We ran DFT (r2SCAN) on LaRhGa3 (Cmcm) and found that its average Bader volume of La is 21.9 Å3, its average Bader volume of Rh is 21.8 Å3 and its average Bader volume of Ga is 17.9 Å3.
When GdInF6 (Fm-3m) is calculated with DFT (r2SCAN), the average Bader volume of Gd is 15.0 Å3, the average Bader volume of In is 11.1 Å3 and the average Bader volume of F is 17.7 Å3.